When Hf on Al's site next to Zn on Al's site in alpha-Al2O3 (R-3c) (charge -1, spin 1/2, about C1 symmetry) is calculated with HSE06, the integrated spin density summed over all Al sites is 0.04 electrons, the integrated spin density summed over all Hf sites is 0.65 electrons, the integrated spin density summed over all O sites is 0.30 electrons and the integrated spin density summed over all Zn sites is 0.01 electrons. When the complex formed by interstitial H and Zn on the Al site (H_i–Zn_Al) in wurtzite AlN (P63mc, No. 186) (charge state -1, total spin 1/2, point group approx. Cs) is calculated with r2SCAN on HSE06 geometries (remark: this charge is never the stable one), the integrated spin density summed over all Al sites is 0.08 electrons, the integrated spin density summed over all H sites is 0.52 electrons, the integrated spin density summed over all N sites is 0.40 electrons and the integrated spin density summed over all Zn sites is 0.00 electrons. When Al on La's site next to Y on La's site in hexagonal La2O3 (P-3m1) (charge +1, spin 1/2, about C1 symmetry) is calculated with DD-PBE0 on HSE06 geometries (remark: a lower, rearranged state exists), the integrated spin density summed over all Al sites is 0.00 electrons, the integrated spin density summed over all La sites is -0.01 electrons, the integrated spin density summed over all O sites is 1.02 electrons and the integrated spin density summed over all Y sites is -0.01 electrons. When the complex formed by Si on the Y site and Al on the Y site (SiY–AlY) in cubic Y2O3 (Ia-3, No. 206) (q = 0, S = 1/2, 6-fold and 6-fold coordinated Y sites with mean O–Y distances of 2.28 and 2.28 Å, approximate C1 symmetry) is calculated with PBEsol on HSE06 geometries (remark: this charge is never the stable one), the integrated spin density summed over all Al sites is 0.00 electrons, the integrated spin density summed over all O sites is 0.39 electrons, the integrated spin density summed over all Si sites is 0.01 electrons and the integrated spin density summed over all Y sites is 0.60 electrons. When the complex formed by Ca on the Ga site and Al on the Ga site (CaGa–AlGa) in hexagonal GaN (0 charge state, S = 1/2, symmetry close to C1) is calculated with r2SCAN on HSE06 geometries, the integrated spin density summed over all Al sites is 0.00 electrons, the integrated spin density summed over all Ca sites is 0.04 electrons, the integrated spin density summed over all Ga sites is -0.03 electrons and the integrated spin density summed over all N sites is 0.99 electrons.